First-principles data

Q: What does DFT-r2SCAN give for CsRh2Al9 (No. 191)?
A: The B0 is 78 GPa.